DFT results

| Formula | Case | Method | Remark | Result |
|---|---|---|---|---|
| a free-standing (001) film of 6 cation layers cut from β (C2/m) Ga2O3 | indexed on a 12.2 × 3.0 × 5.8 Å cell, 2×1 cell, with 1 × (O replaced by 2 Cl) on each face per 37 Å² cell | r²SCAN+rVV10 | not checked against measurements; the k-mesh can miss a band edge | mean ionization potential (IP) of the top and bottom surfaces 8.34 eV; electron affinity referenced to the mean vacuum level of the two surfaces 5.33 eV; calculated energy band gap (counting any surface states) 3.0 eV |
| freestanding (001)-oriented tetragonal Hf₀.₅Zr₀.₅O₂ (P42/nmc) thin film with a thickness of 6 cation layers | indexed with a = 3.6 Å, b = 3.6 Å, c = 5.2 Å, alternating Hf/Zr planes, +1.5% in-plane biaxial strain, unpassivated | r²SCAN+rVV10 | not checked against measurements; it may have no barrier to the lower form; only metastable; the k-mesh can miss a band edge | mean ionization potential (IP) of the top and bottom surfaces 7.50 eV; electron affinity referenced to the mean vacuum level of the two surfaces 3.21 eV; calculated energy band gap (counting any surface states) 4.3 eV |
| a free-standing (001) film of 6 cation layers cut from antipolar orthorhombic (Pbca) ZrO2 | indexed on a 10.1 × 5.3 × 5.1 Å cell, bare, doped with 2 Gd for Zr and 1 O vacancy per 53 Å² cell, dopants in the outermost cation layer | one-shot HSE06 on r²SCAN+rVV10 orbitals and geometries | not checked against measurements; includes a lasting rearrangement of the host; the k-mesh can miss a band edge; 4f levels left out | ionisation potential of the dopant-side surface 7.52 eV; ionisation potential of the surface furthest from the dopants 7.60 eV; electron affinity E_ea of the film face nearer the dopant atoms 2.59 eV; surface electron affinity on the side of the slab furthest from the dopant atoms 2.67 eV; calculated energy band gap (counting any surface states) 4.9 eV |
| brookite TiO₂(210) (Pbca, free-standing slab, 4 cation layers) | indexed in a 9.2 × 5.4 × 5.1 Å basis, double-sided H₂O adsorption, 7 per side per 73 Å² cell | r²SCAN+rVV10 | not checked against measurements; some molecules are loosely bound and turn easily; sensitive to the arrangement of H; the k-mesh can miss a band edge | mean ionization potential (IP) of the top and bottom surfaces 6.80 eV; electron affinity referenced to the mean vacuum level of the two surfaces 4.00 eV; calculated energy band gap (counting any surface states) 2.8 eV |
| slab model of the orthorhombic Pca21 ZrO₂ (100) surface (free-standing, 3 cation layers) | bare slab, polar direction along c | HSE06 on r²SCAN+rVV10 geometries | not checked against measurements; it may have no barrier to the lower form; only metastable; the k-mesh can miss a band edge | ionization energy of the surface with the higher vacuum level 8.13 eV; depth of the valence band maximum below the lower of the two surface vacuum levels 7.86 eV; χ (face with higher E_vac) 3.42 eV; electron affinity (EA) on the lower-vacuum-level side 3.15 eV |
| a free-standing (101) film of 6 cation layers cut from tetragonal (P42/nmc) Hf0.5Zr0.5O2 | indexed on a 3.6 × 3.6 × 5.2 Å cell, Hf and Zr in alternate planes, bare, doped with 2 Lu for Hf and 1 O vacancy per 45 Å² cell, dopants in the outermost cation layer | r²SCAN+rVV10 | not checked against measurements; the doped film is only metastable; the k-mesh can miss a band edge; 4f levels left out | ionisation potential of the dopant-side surface 6.68 eV; ionisation potential of the surface furthest from the dopants 7.00 eV; electron affinity E_ea of the film face nearer the dopant atoms 2.42 eV; surface electron affinity on the side of the slab furthest from the dopant atoms 2.74 eV; calculated energy band gap (counting any surface states) 4.3 eV |
| a free-standing (101) film of 8 cation layers cut from polar orthorhombic (Pca21) HfO2 | polar axis c, with 3 HF taken up on each face per 36 Å² cell | r²SCAN+rVV10 | not checked against measurements; it may have no barrier to the lower form; sensitive to the arrangement of H; only metastable; the k-mesh can miss a band edge | ionisation energy of the positively polarised face 5.23 eV; electron affinity (positive polarization face) 1.61 eV |